Calculated properties

hybrid DFT (HSE06) run on CaRhZn2 (R3m) finished: calculated band gap Eg = 0.00 eV
DFT (r2SCAN) run on Mg4Te3Se (P-43m) finished: theoretical density = 3.663 g/cm^3, ⟨dNN⟩ = 2.679 Å, lattice parameter a = 6.328 Å, Te–neighbour distance averaged over the 4 closest atoms = 2.784 Å, Se–neighbour distance averaged over the 4 closest atoms = 2.617 Å
TM run on Ca3SnSe4 (Cmmm) finished: volume per atom = 26.3 Å³/atom
DFT-PBEsol run on Sr2IrH5 (I4mm), +3.6% uniaxial strain along [001] finished: volume per atom = 13.8 Å³/atom